Crystal, System, Functional, Remark, Result
α-cristobalite SiO2(101) with a single-silanol surface concentration of 4.9 × 10¹⁴ cm⁻², "reaction O-H* + BMe3 → O-BMe2* + CH4 (first ligand exchange), simulation box cross-sectional area: 1.63 nm2", r2SCAN+rVV10, not checked against measurements, "adsorption energy before reaction (negative if bound) -0.40 eV; reaction energy (from the separated reactants to the separated products) -1.53 eV; reaction energy (from the separated reactants to the adsorbed products, before desorption) -1.69 eV; desorption energy of the gaseous product 0.16 eV"
Si(100)-(2×1) surface with every surface dimer terminated by one H per atom, "etch step (*Ge)2(*SiH)SiF + HF(g) → (*Ge)2SiF2 + *SiH2 (HF breaking the Si-Si dimer bond; Ge in place of two of the site's Si neighbours), periodic surface cell, 1.18 nm² in area", ωB97M-V//r2SCAN+rVV10, not checked against measurements, adsorption energy before reaction (negative if bound) -0.36 eV; reaction energy (from the separated reactants to the product) -1.65 eV
"Si0.5Ge0.5(001)-(2×1) with H background coverage around the reaction site, fully strained to Si (−2.0%)", "reaction Si2H6(g) → SiH3* + SiH3* (dissociative adsorption) at the two atoms of one dimer (bare Si and bare Si), slab model with a 2.36 nm² lateral cell", r2SCAN+rVV10, not checked against measurements; one random arrangement of the alloy, adsorption energy before reaction (negative if bound) -0.45 eV; reaction energy (from the separated reactants to the product) -2.64 eV